yttrium gallium garnet (Y3Ga5O12): theory against experiment

Young's modulus. Experiment gives 235 GPa (garnet, single crystal, average from measured elastic constants, Brillouin scattering). Calculations give 205 GPa with rVV10, 194 GPa with vdW-DF2, 240 GPa with HSE06+D3, 231 GPa with DFT-LDA, 230 GPa with r²SCAN, 232 GPa with PBE0, 242 GPa with HSEsol, 217 GPa with GGA-PBEsol, 204 GPa with BEEF-vdW, 189.7 GPa with SevenNet-0 (machine-learned potential), 204 GPa with GGA-PBE, 232 GPa with HSE, 193 GPa with RPBE and 211 GPa with PBE+D3.

C44. Experiment gives 95.52 GPa (garnet, single crystal) and 95.5 GPa (garnet, single crystal, 300 K). Calculations give 93.9 GPa with r²SCAN, 88.19 GPa with GGA-PBEsol, 94.6 GPa with r2SCAN+D3, 93.5 GPa with B3LYP, 84.8 GPa with GGA-PBE, 97.9 GPa with HSEsol, 85.4 GPa with BEEF-vdW, 97.4 GPa with LAK, 95.3 GPa with HSE, 101 GPa with r2SCAN0, 95.4 GPa with PBE0, 92.8 GPa with DFT-LDA, 94.1 GPa with r2SCAN+rVV10 and 87.6 GPa with vdW-DF-cx.

Density. In the lab it is 5.79 g/cm³ (single crystal), 5.73 g/cm³ (garnet), 5.794 g/cm³ (cubic) and 5.799 g/cm³ (garnet). Calculations give 5.82 g/cm³ with GGA-PBEsol, 5.79 g/cm³ with HSE, 5.79 g/cm³ with r²SCAN, 5.89 g/cm³ with r2SCAN0 and 5.83 g/cm³ with r2SCANh.

Bulk modulus. In the lab it is 175 GPa (garnet, single crystal, from measured elastic constants, Brillouin scattering). Calculations give 159 GPa with revPBE+D3, 165 GPa with revTPSS, 174 GPa with PBE0, 183 GPa with HSE06+D3, 169 GPa with GGA-PBEsol, 163 GPa with PET-MAD, Reuss's bound at 300 K, on a structure that the potential relaxed and DFT didn't, 141 GPa with vdW-DF2, 173 GPa with HSE, 185 GPa with DFT-LDA, 176 GPa with r²SCAN, 170 GPa with LAK, 154 GPa with GGA-PBE, 179 GPa with r2SCAN+D4 and 164 GPa with B3LYP.

Shear modulus. Measurements give 92 GPa (garnet, single crystal, average from measured elastic constants, Brillouin scattering). Calculations give 91 GPa with r2SCAN+D3, 90.8 GPa with HSE, 76.1 GPa with vdW-DF2, 81.5 GPa with revPBE+D3, 89.6 GPa with DFT-LDA, 90 GPa with r²SCAN, 79.9 GPa with GGA-PBE, 83.2 GPa with optB86b-vdW, 83.5 GPa with vdW-DF3-opt2, 93.6 GPa with HSE06+D3, 91 GPa with PBE0, 84.3 GPa with GGA-PBEsol, 80.2 GPa with BEEF-vdW and 90.7 GPa with r2SCAN+rVV10.

Debye temperature. In the lab it is 585 K (garnet, from elastic constants) and 584.5 K (garnet). Calculations give 547 K with GGA-PBE, 574 K with DFT-LDA, 544 K with BLYP, 581 K with PBE0, 588 K with HSE06+D3, 551 K with revPBE+D3, 538 K with vdW-DF2, 558 K with vdW-DF3-opt2, 559 K with GGA-PBEsol, 559 K with vdW-DF-cx, 580 K with HSE, 589 K with HSEsol, 535 K with RPBE and 581 K with r2SCAN+D3.